Computed values

Compound & Symmetry & Case & Theory & Remark & Result \\
\hline
gas-phase dissociation SnMe2F → SnMeF + CH3 & - & - & r2SCAN-D4//ωB97X-D3(BJ) & not checked against measurements & bond cleavage energy at 0 K 1.27 eV \\
NbAs & I4_1md & unsupported nanowire of diameter 0.62 nm with its axis along [100], made, Nb3As3 per period, 6 atoms in total & r2SCAN meta-GGA & this method missed its lab check on elements' work functions & WF 4.29 eV \\
hydroxylated ZrO2(-111) in the monoclinic phase, with 4.5 bridging OH/nm² & - & reaction O-H* + Zr(NMe2)4 → O-Zr(NMe2)3* + HNMe2 (Zr(NMe2)4 = tetrakis(dimethylamido)zirconium) at a full inhibitor layer of (dimethylamino)trimethylsilane (bound by SiMe3(NMe2) + H* → SiC3H9* + C2H7N; 3.0 per nm²), less one molecule per cell,, supercell area of 1.33 nm² & r2SCAN+rVV10 & an unconfirmed saddle & reacting H···N separation at the transition state 1.81 Å; reacting Zr···O separation at the transition state 2.21 Å; reacting O···H separation at the transition state 0.99 Å; reacting Zr···N separation at the transition state 2.51 Å \\
aqueous cleavage of the Ge-S bond of Ge(OH)3-SGeH3 (a cluster model of sulfur-passivated germanium) by HCl & - & extra explicit H2O: 3, etchant: 1 mol/L, preassociated, mechanism: associative & B3LYP-D4/C-PCM & this method missed its lab check & Gibbs energy change at 25 °C on going from the structure at the foot of the ωB97M-V barrier to the one at its top 74.8 kJ mol⁻¹ \\
hydrogenated amorphous silicon carbide (SiC:H) with 42% H (modelled as Si40C44H60) & - & reaction Si-Si + HCl → Si-Cl + H-Si of one molecule with one Si-Si bond, at one 2.39 Å bond picked as typical, with the attacked Si bonded to 2 C and 2 Si, and the leaving Si to 1 H, 2 C and 1 Si at angles of 98°, 116° and 116° to the bond & rev-vdW-DF2 on r2SCAN+rVV10 geometries & barely checked against measurements; the glass is a bond-switching model; probably about 0.2 eV too low, to judge by coupled cluster on molecules & ΔE‡ (relative to the separated gas molecule and glass) 1.24 eV; barrier to reaction from the molecule's energetically most favourable state beside the bond 0.94 eV \\
gas-phase reaction La(OtBu)3 → La(OH)(OtBu)2 + Me2C=CH2 & - & - & PBE0-D3(BJ) & not checked against measurements & H_TS − H_reactants at 298 K, single step 266.1 kJ mol⁻¹; entropy of activation at 298 K and 1 bar (one step) 4 J/(mol K) \\
free-standing (011) slab of polar orthorhombic (Pca21) Hf0.5Zr0.5O2 with 6 cation layers & - & polar c axis, alternating Hf/Zr planes, (1×2) surface cell, 1 O²⁻ added to the positive face and as many removed from the negative face per 75 Å² & r2SCAN+rVV10 & not checked against measurements & bond length averaged over cation layer 1 counting inward from the face toward which the polarization points 2.080 Å; bond length averaged over cation layer 2 counting inward from the face toward which the polarization points 2.153 Å; bond length averaged over cation layer 3 counting inward from the face toward which the polarization points 2.144 Å; bond length averaged over cation layer 4 counting inward from the face toward which the polarization points 2.121 Å; bond length averaged over cation layer 5 counting inward from the face toward which the polarization points 2.137 Å; bond length averaged over cation layer 6 counting inward from the face toward which the polarization points 2.062 Å \\
C & Fd-3m & B on C's site, charge -1 & r2SCAN meta-GGA & such values missed their lab check & initial-state E_B(defective) − E_B(pristine) for C 1s, averaged over 4 atoms 1.6 Å from the defect center -2.29 eV; initial-state E_B(defective) − E_B(pristine) for C 1s, averaged over 11 atoms 2.5 Å from the defect center -0.96 eV \\
gas-phase dissociative electron attachment e⁻ + MoCl3(PMe3) → MoCl3⁻ + PMe3 & - & - & ωB97M-V//ωB97X-D3(BJ) & not checked against measurements; a ground state's spin is unsure & thermochemical reaction threshold ΔE(0 K) -1.07 eV \\
180° DW on (21-30) in wurtzite-type AgI & - & IDB* wall with one kink per 2.5 unit cells, moving by kink propagation & r2SCAN+rVV10 & not checked against measurements; small changes of the gap are unreliable & calculated band gap (of a single domain, on the supercell's k-mesh) 1.79 eV; calculated band gap (with the walls, on the supercell's k-mesh) 1.75 eV; VBM energy measured from the VBM of a single domain -0.04 eV; conduction band minimum relative to that of a single domain -0.08 eV \\
amorphous indium-zinc oxide (1:1 In:Zn) & - & O atom (bonded to 2 In and 2 Zn at 2.07 to 2.18 Å), defect-free, melt-quenched sample 4 & r2SCAN meta-GGA & such values missed their lab check; a learned potential made the glass & C_Q (e²qQ/h) of ¹⁷O -3.44 MHz; quadrupole asymmetry parameter η 0.86 \\
C2H2/Rh(211) & - & - & rev-vdW-DF2 & - & adsorption-induced change in zero-point energy 0.07 eV; Bader net charge Q_ads -0.33 e; adsorption-induced work function change at a coverage of one adsorbate per 1.07 nm² -0.20 eV; top harmonic vibrational frequency of the adsorbed species 2968 cm-1 \\
HfCl4 adsorbed on Co(0001), with a full layer of H in fcc hollows & - & coverage 1.19 per nm², intact & r2SCAN+rVV10 & - & deformation energy of the substrate 0.00 eV; adsorbate strain energy (distortion/interaction analysis) 0.00 eV; interaction energy of the deformed adsorbate and surface -0.47 eV; E_c^nl contribution to E_ads -0.38 eV; zero-point energy change upon adsorption (ΔZPE) 0.01 eV; top harmonic vibrational wavenumber of the adsorbate 399 cm-1 \\
pristine (111) facet of Cu & - & ordered monolayer of the amine C4H11N (R-NH2 → RNH2*, R = butyl), 4.55 molecules/nm², 1 per cell & optB88-vdW on rev-vdW-DF2 geometries & this kind of calculation missed its lab check; such changes were mostly too negative; noisy by about 0.05 eV & WF shift vs. uncoated substrate -2.83 eV \\
InGaZnO4 (amorphous, low density, 5.53 g/cm³) & - & Ga atom (bonded to 4 O; 3.32 Å from the defect) at an O vacancy (charge +2; the missing O was bonded to 1 In, 2 Ga and 1 Zn; nearest metals In at 2.4 Å, Ga at 2.5 Å, Zn at 2.5 Å, Ga at 2.7 Å and Ga at 3.3 Å) & r2SCAN meta-GGA & not checked against measurements; a learned potential made the glass; without the cell's charged background, about 0.2 eV higher per unit of positive charge; with the core hole its sign may differ & initial-state chemical shift of the Ga 1s binding energy from its mean in the defect-free film -0.33 eV; initial-state contribution to the Ga 1s binding energy shift, referenced to the same atom with no defect present -0.12 eV \\
I⁻ + MnI2⁺ ion-pair channel of gas-phase MnI3 under electron impact & - & - & PBE0-D3(BJ)//ωB97X-D3(BJ) & not checked against measurements & thermochemical reaction threshold ΔE(0 K) 7.30 eV \\